| crystal | system | functional | remark | net Mo GPC at 400 °C [atoms/nm²] | net Si GPC at 400 °C [atoms/nm²] |
|---|---|---|---|---|---|
| thermal MoO$_2$Br$_2$–SiHCl$_3$–H$_2$ ABC ALD cycle for MoSi$_2$ on the Mo/Si-terminated (110) face of tetragonal MoSi$_2$ | doses: 10 Pa for 2 s then 100 Pa for 10 s then 100 Pa for 10 s, with 5 s purges | a mean-field microkinetic model on optB88-vdW//rev-vdW-DF2 (worse than guessing on published processes) | this model missed its lab check; some by-products' volatility is assumed; self-limited growth | 7.5 | 15 |